Computed values

Task: estimate the HSE06 on r²SCAN geometries result for an O atom (of a hydroxyl; neighbours Ga at 1.89 Å (which has 5 O), In at 2.08 Å (5 O); H at 1.013 Å; 1.01 Å from the defect) at interstitial H (charge +1; as a hydroxyl; nearest metals Ga at 2.5 Å, In at 2.6 Å, In at 2.7 Å, In at 2.9 Å and Ga at 2.9 Å) in amorphous InGaZnO₄ (remark: such values missed their lab check; a learned potential made the glass; includes a lasting rearrangement of the glass; the sign means little, as η is near 1).
Answer: quadrupole coupling C_Q of ¹⁷O 3.80 MHz and field-gradient asymmetry η 0.94